DFT results

GFN1-xTB (tight binding) run on InGa3P4 in R3m (remark: without LO-TO splitting) finished: highest-frequency Γ mode without LO–TO splitting = 365 cm⁻¹
SevenNet-0 (machine-learned potential) run on KIrF6 in R-3m (remark: without LO-TO splitting) finished: highest-frequency Γ mode without LO–TO splitting = 608 cm⁻¹
GW (G0W0 from r2SCAN) run on orthorhombic Cs2HfNa2Te4 in C222, orthorhombic finished: computed electronic band gap = 3.69 eV
PBEsol run on triclinic Mg2O7V2 in P-1, triclinic finished: computed electronic band gap = 2.75 eV
rMS-RPBEl run on tetragonal Cl4CsF2KMn in I-4m2, tetragonal (remark: doubtful) finished: m_h* (harmonic average over directions) = 2.535 mₑ
HISS run on hexagonal AsCuLa in P6_3/mmc, hexagonal finished: incompressibility = 92 GPa
PBEsol run on tetragonal InIr2Ti in I4/mmm, tetragonal finished: lowest zone-center optical phonon frequency (negative if imaginary) = 124.0 cm⁻¹, ρ_ab (phonon-limited, 300 K) = 35.11 μΩ-cm, phonon-limited resistivity along the c axis at 300 K = 4.530 μΩ-cm, λ = 0.208, mean free path of electrons at 300 K = 15.40 nm
r²SCAN run on NiRh2Al3 in P-3m1 finished: formation energy from the elements = -0.95 eV per atom
HSE06 run on triclinic Ca2LaO6Ru in P-1, triclinic (remark: not the ground state) finished: volume per atom = 13.8 Å³/atom
HSE06 run on rhombohedral Ga4HgSSb4 in R3m, rhombohedral, using the HgIn4Sb4S cell parameters finished: computed electronic band gap = 0.00 eV
r²SCAN run on monoclinic S4TaW2 in C2/m, monoclinic finished: crystal density = 9.725 g cm⁻³, avg. NN distance r_NN = 2.432 Å, lattice parameter a = 13.38 Å, unit cell dimension b = 3.134 Å, c-axis lattice parameter = 5.997 Å, conventional unit cell angle β = 113.2 °
optB88-vdW run on tetragonal GaGeIr2Sr2 in P4mm, tetragonal finished: computed electronic band gap = 0.00 eV